Simulation summary

r2SCAN+rVV10 gives TbSn3Bi5 (space group P4/mmm) a formation energy from the elements of -0.09 eV per atom.